Computed values

| formula | symmetry | theory | remark | Sr2HfTiO6–Pb2HfTiO6 mixing energy (I4/m endmembers as reference) [meV/atom] |
|---|---|---|---|---|
| HfO6PbSrTi | I-4, No. 82 | DFT-PBEsol | doubtful: the cell and its end members may not have kept one structure | -0.976 |